We ran DFT (PBEsol) on TiCoSi₄ (Amm2) and found that its E_form is -0.4 eV atom⁻¹. We ran DFT (PBEsol) on CoFe₃ (P4/mmm) ((001) plane strained biaxially by +0.75%) and found that its volume per atom is 11 Å³ per atom. When IrPtGeSi (Pm) (+3% biaxial strain in the (001) plane, other dimensions held) is calculated with PET-OMAD-S (machine-learned potential), the strain-induced change in total energy is 33.80 meV per atom and the mean in-plane stress (negative in compression) is 11.09 GPa. When BaSrCrBiO6 (F-43m) is calculated with LAK, the magnetic moment is 0.1 μB/atom. When Mn3Co2Ni (P4/mmm) is calculated with DFT (PBE), the N(E) within ~0.2 eV of EF is 0.781 states/eV per atom, the spin polarization near the Fermi level is 60.38 % and the largest local magnetic moment (spin contribution) is 3.191 μB. We ran DFT (PBEsol) on YAuOS (P3m1) (remark: doubtful: the gap is so narrow that the bands may be crossed or inverted) and found that its theoretical energy band gap is 0.1 eV. When NbIr (Pmma) is calculated with DFT (r2SCAN), the N(E) within ~0.2 eV of EF is 0.917 states/eV per atom and the average band velocity magnitude at EF is 4.271 10⁵ m/s. We ran r2SCAN+D3(BJ) on YInO₃ (R32) and found that its shear modulus (VRH average) is 64.04 GPa, its Young's modulus E in the Hill approximation is 170.0 GPa, its elastic constant C11 is 276.4 GPa, its elastic constant C12 is 144.1 GPa and its elastic constant C13 is 115.3 GPa. When NaBaHfBiO6 (P42/mmc) is calculated with DFT (PBE), the volume per atom is 15 Å³ per atom. We ran PBE+D3(BJ) on Ag₃AuI₄ (P3m1) ((0001) plane strained biaxially by -1.5%) and found that its strain along the (0001) plane normal is 1.050 %. We ran DFT (LDA) on a 2D sheet of WMoO₆ and found that its theoretical direct gap Eg,dir is 1.840 eV. We ran DFT (PBEsol) on In₂GaAlO₆ (Cm) and found that its shortest bond length from In to its first coordination sphere is 2.014 Å and its maximum first-shell In–neighbour separation r_max is 2.539 Å. We ran SevenNet-0 (machine-learned potential) on ZnZrO₃ (R3c) (remark: without LO-TO splitting) and found that its maximum zone-center phonon frequency (no LO-TO splitting) is 698 1/cm. We ran DFT (r2SCAN) on Ba₃WO₆ (R3̄) ((0001) plane strained biaxially by +0.8%) and found that its strain-induced change in total energy is 0.698 meV per atom and its mean in-plane stress (negative in compression) is 0.880 GPa. When MgCdSe2 (R3m) (on the lattice of MgCdS2) is calculated with SevenNet-0+D3(BJ) (machine-learned potential), the B0 is 92 GPa. We ran PBEsol+D3 on In₂Ga₅AlP₈ (P3m1) (+2% uniaxial deformation along [11̄00]) and found that its theoretical direct gap Eg,dir is 0.535 eV.